r2SCAN+rVV10 run on octafluorocyclobutane adsorbed on bare TiN(100), coverage 0.86 per nm², intact (remark: at best metastable, as a reacted form is lower in r2SCAN+rVV10) finished: energy cost of deforming the surface to its adsorbed geometry = 0.00 eV, deformation energy of the adsorbate = 0.02 eV, adsorbate-surface interaction energy relative to the deformed fragments = -0.53 eV, non-local van der Waals contribution to the adsorption energy = -0.36 eV
r2SCAN+rVV10 run on TiCl4 on bare wurtzite-structured ZnO(10-10), coverage 0.75 per nm², intact (remark: at best metastable, as a reacted form is lower in r2SCAN+rVV10) finished: energy cost of deforming the surface to its adsorbed geometry = 3.37 eV, deformation energy of the adsorbate = 4.77 eV, adsorbate-surface interaction energy relative to the deformed fragments = -11.47 eV, non-local van der Waals contribution to the adsorption energy = -0.59 eV, ZPE change on adsorption = 0.04 eV, highest normal-mode wavenumber of the adsorbate in the harmonic approximation = 637 cm-1
r2SCAN+rVV10 run on ZrCp2Cl2 adsorbed on α-cristobalite SiO2(101) with 4.9 single silanols per nm², coverage 0.61 per nm², intact finished: energy cost of deforming the surface to its adsorbed geometry = 0.18 eV, deformation energy of the adsorbate = 0.01 eV, adsorbate-surface interaction energy relative to the deformed fragments = -1.12 eV, non-local van der Waals contribution to the adsorption energy = -0.44 eV
r2SCAN+rVV10 run on SiF4 adsorbed on fluorinated β-Ga2O3(010) with 2.9 terminal and 8.7 bridging F per nm², coverage 0.73 per nm², intact (remark: the surface is metastable, as it has a lower form) finished: energy cost of deforming the surface to its adsorbed geometry = 0.10 eV, deformation energy of the adsorbate = 0.16 eV, adsorbate-surface interaction energy relative to the deformed fragments = -1.06 eV, non-local van der Waals contribution to the adsorption energy = -0.27 eV, ZPE change on adsorption = 0.03 eV, highest normal-mode wavenumber of the adsorbate in the harmonic approximation = 1057 cm-1
r2SCAN+rVV10 run on TaF5 on β-Si3N4(0001) with surface coverages of 6.0 NH2/nm² and 6.0 NH/nm², coverage 0.67 per nm², intact finished: energy cost of deforming the surface to its adsorbed geometry = 0.50 eV, deformation energy of the adsorbate = 0.65 eV, adsorbate-surface interaction energy relative to the deformed fragments = -3.05 eV, non-local van der Waals contribution to the adsorption energy = -0.30 eV, ZPE change on adsorption = 0.01 eV, highest normal-mode wavenumber of the adsorbate in the harmonic approximation = 752 cm-1
r2SCAN+rVV10 run on MgCp2 adsorbed on bare Ge(100), with buckled dimers (p(2×2)), coverage 0.78 per nm², intact (remark: partly dissociated, with a bond stretched by over 18%) finished: energy cost of deforming the surface to its adsorbed geometry = 0.49 eV, deformation energy of the adsorbate = 2.08 eV, adsorbate-surface interaction energy relative to the deformed fragments = -3.92 eV, non-local van der Waals contribution to the adsorption energy = -0.47 eV
r2SCAN+rVV10 run on hydroxylated monoclinic HfO2(-111) with 2.3 terminal OH, 2.3 bridging OH and 2.3 H2O per nm², with HBr adsorbed, coverage 0.76 per nm², intact (remark: at best metastable, as a reacted form is lower in r2SCAN+rVV10) finished: energy cost of deforming the surface to its adsorbed geometry = 0.05 eV, deformation energy of the adsorbate = 0.00 eV, adsorbate-surface interaction energy relative to the deformed fragments = -0.49 eV, non-local van der Waals contribution to the adsorption energy = -0.19 eV, ZPE change on adsorption = 0.04 eV, highest normal-mode wavenumber of the adsorbate in the harmonic approximation = 2578 cm-1
r2SCAN+rVV10 run on Pt(MeCp)Me3 adsorbed on amorphous InGaZnO4 with 6.9 OH per nm², coverage 0.86 per nm², intact (remark: one small patch, and a learned potential made the glass; the surface is metastable, as it has a lower form) finished: energy cost of deforming the surface to its adsorbed geometry = 0.11 eV, deformation energy of the adsorbate = 0.05 eV, adsorbate-surface interaction energy relative to the deformed fragments = -1.09 eV, non-local van der Waals contribution to the adsorption energy = -0.54 eV
r2SCAN+rVV10 run on SiMe3(OH) adsorbed on bare Ir(111), coverage 0.98 per nm², intact finished: energy cost of deforming the surface to its adsorbed geometry = 0.04 eV, deformation energy of the adsorbate = 0.09 eV, adsorbate-surface interaction energy relative to the deformed fragments = -1.14 eV, non-local van der Waals contribution to the adsorption energy = -0.50 eV
r2SCAN+rVV10 run on H2Se adsorbed on the bare (110) facet of W, coverage 0.88 per nm², intact (remark: at best metastable, as a reacted form is lower in r2SCAN+rVV10) finished: energy cost of deforming the surface to its adsorbed geometry = 0.09 eV, deformation energy of the adsorbate = 0.03 eV, adsorbate-surface interaction energy relative to the deformed fragments = -1.34 eV, non-local van der Waals contribution to the adsorption energy = -0.28 eV, ZPE change on adsorption = 0.06 eV, highest normal-mode wavenumber of the adsorbate in the harmonic approximation = 2119 cm-1
r2SCAN+rVV10 run on N2 adsorbed on the clean α-Al2O3(0001) surface, coverage 0.73 per nm², intact finished: energy cost of deforming the surface to its adsorbed geometry = 0.07 eV, deformation energy of the adsorbate = 0.00 eV, adsorbate-surface interaction energy relative to the deformed fragments = -0.56 eV, non-local van der Waals contribution to the adsorption energy = -0.09 eV, ZPE change on adsorption = 0.05 eV, highest normal-mode wavenumber of the adsorbate in the harmonic approximation = 2445 cm-1
r2SCAN+rVV10 run on Ta(NMe2)5 adsorbed on bare anatase TiO2(101), coverage 0.52 per nm², intact finished: energy cost of deforming the surface to its adsorbed geometry = 0.98 eV, deformation energy of the adsorbate = 2.12 eV, adsorbate-surface interaction energy relative to the deformed fragments = -4.60 eV, non-local van der Waals contribution to the adsorption energy = -1.06 eV